Simulation summary

HSE06 (partly with r2SCAN force constants) + T-matrix and Boltzmann transport predicts that the point defect N$_{i}$ in 3C-silicon carbide (F-43m) (charge state +1, 2 unpaired electrons, free-carrier scattering neglected, defect concentration 1 × 10²⁰ cm⁻³) (remark: the same calculation in r2SCAN missed its lab check on dopants that give free carriers; the defect's scattering is probably a little low; leaves out scattering by the defect's spin or reorientation; from a small supercell, whose images affect the defect strongly) has a mean phonon scattering rate at 2 THz due solely to defect-induced IFC changes of 0.24 ns⁻¹, a mean phonon scattering rate at 3 THz due solely to defect-induced IFC changes of 1.5 ns⁻¹, a mean phonon scattering rate at 4 THz due solely to defect-induced IFC changes of 7.0 ns⁻¹, a mean phonon scattering rate at 6 THz due solely to defect-induced IFC changes of 100 ns⁻¹, a mean phonon scattering rate at 8 THz due solely to defect-induced IFC changes of 89 ns⁻¹ and a mean phonon scattering rate at 12 THz due solely to defect-induced IFC changes of 41 ns⁻¹.

PBEsol (partly with r2SCAN force constants) + T-matrix and Boltzmann transport predicts that the point defect Be$_{C}$ in cubic C (carbon) (Fd-3m) (charge state +1, 3 unpaired electrons, free-carrier scattering neglected, defect concentration 1 × 10²⁰ cm⁻³) (remark: the same calculation in r2SCAN missed its lab check on dopants that give free carriers; leaves out scattering by the defect's spin or reorientation; from a small supercell, whose images affect the defect strongly) has a mean phonon scattering rate at 4 THz due solely to defect-induced IFC changes of 0.30 ns⁻¹, a mean phonon scattering rate at 6 THz due solely to defect-induced IFC changes of 1.5 ns⁻¹, a mean phonon scattering rate at 8 THz due solely to defect-induced IFC changes of 5.1 ns⁻¹, a mean phonon scattering rate at 12 THz due solely to defect-induced IFC changes of 52 ns⁻¹, a mean phonon scattering rate at 16 THz due solely to defect-induced IFC changes of 150 ns⁻¹ and a mean phonon scattering rate at 24 THz due solely to defect-induced IFC changes of 110 ns⁻¹.

HSE06 (partly with r2SCAN force constants) + T-matrix and Boltzmann transport gives Mn on Ga's site in beta-Ga2O3 (C2/m) (octahedral Ga site, neutral, 4 unpaired electrons, 1e20 defects/cm³) (remark: the same calculation in r2SCAN missed its lab check; leaves out scattering by the defect's spin or reorientation; the longest shear waves are probably too slow) a mean phonon scattering rate at 1 THz due solely to defect-induced IFC changes of 0.30 ns⁻¹.

PBEsol (partly with r2SCAN force constants) + T-matrix and Boltzmann transport gives H on P's site in zinc-blende BP (F-43m) (charge -1, 1 unpaired electron, H relaxed off the site, no free-carrier scattering, 1e20 defects/cm³) (remark: the same calculation in r2SCAN missed its lab check on dopants that give free carriers; leaves out scattering by the defect's spin or reorientation; from a small supercell, whose images affect the defect strongly) a mean phonon scattering rate at 1.5 THz due solely to defect-induced IFC changes of 0.56 ns⁻¹, a mean phonon scattering rate at 2 THz due solely to defect-induced IFC changes of 2.1 ns⁻¹, a mean phonon scattering rate at 3 THz due solely to defect-induced IFC changes of 88 ns⁻¹, a mean phonon scattering rate at 4 THz due solely to defect-induced IFC changes of 86 ns⁻¹, a mean phonon scattering rate at 6 THz due solely to defect-induced IFC changes of 190 ns⁻¹ and a mean phonon scattering rate at 8 THz due solely to defect-induced IFC changes of 140 ns⁻¹.

HSE06 (partly with r2SCAN force constants) + T-matrix and Boltzmann transport gives the point defect Sb$_{Zn}$ in rhombohedral ZnInGaO$_{4}$ (indium gallium zinc oxide) (R3m) (ordered model, q = +1, n$_{def}$ = 1×10²⁰ cm⁻³, without phonon-carrier scattering) (remark: the same calculation in r2SCAN missed its lab check on dopants that give free carriers; the defect's scattering is probably a little low; the real, disordered material conducts heat much less well) a mean phonon scattering rate at 0.5 THz due solely to defect-induced IFC changes of 0.84 ns⁻¹ and a mean phonon scattering rate at 1 THz due solely to defect-induced IFC changes of 24 ns⁻¹.

r2SCAN + T-matrix and Boltzmann transport predicts that the point defect P$_{i}$ in zincblende GeSi (F-43m) (ordered model, q = -1, n$_{def}$ = 1×10²⁰ cm⁻³, without phonon-carrier scattering) (remark: this method missed its lab check on dopants that give free carriers; the real, disordered material conducts heat much less well) has a mean phonon scattering rate at 0.5 THz due solely to defect-induced IFC changes of 0.21 ns⁻¹, a mean phonon scattering rate at 1 THz due solely to defect-induced IFC changes of 11 ns⁻¹, a mean phonon scattering rate at 1.5 THz due solely to defect-induced IFC changes of 140 ns⁻¹, a mean phonon scattering rate at 2 THz due solely to defect-induced IFC changes of 28 ns⁻¹, a mean phonon scattering rate at 3 THz due solely to defect-induced IFC changes of 92 ns⁻¹ and a mean phonon scattering rate at 4 THz due solely to defect-induced IFC changes of 78 ns⁻¹.

r2SCAN + T-matrix and Boltzmann transport predicts that the point defect C$_{Zn}$ in zincblende zinc(II) selenide (defect conc. 1E20/cm³, charge 0) (remark: this method missed its lab check) has a mean phonon scattering rate at 0.5 THz due solely to defect-induced IFC changes of 0.56 ns⁻¹, a mean phonon scattering rate at 1 THz due solely to defect-induced IFC changes of 20 ns⁻¹, a mean phonon scattering rate at 1.5 THz due solely to defect-induced IFC changes of 100 ns⁻¹, a mean phonon scattering rate at 2 THz due solely to defect-induced IFC changes of 39 ns⁻¹ and a mean phonon scattering rate at 3 THz due solely to defect-induced IFC changes of 28 ns⁻¹.